crystal  space group  system  theory  remark  result
HgBeTe2  Cm  holes  r2SCAN + SOC  The undoped crystal's own electrons and holes change the coefficient by 10 μV/K or more up to 10¹⁸ per cm³ at 900 K, and the second set's often at heavier doping and lower temperature too. Those values hang on the gap, and on giving electrons and holes the same relaxation time. r2SCAN usually makes a gap too narrow. HSE06 gives these bands a gap of 1.37 eV  S (600 K, doping 1e+18 cm⁻³) 475 μV/K; S (600 K, doping 1e+19 cm⁻³) 285 μV/K; S (600 K, doping 1e+20 cm⁻³) 137 μV/K; S (600 K, doping 1e+21 cm⁻³) 56 μV/K
Ca6GaN5  P63/mcm  electrons  HSE06 + SOC  -  S (600 K, doping 1e+18 cm⁻³) -461 μV/K; S (600 K, doping 1e+19 cm⁻³) -267 μV/K; S (600 K, doping 1e+20 cm⁻³) -106 μV/K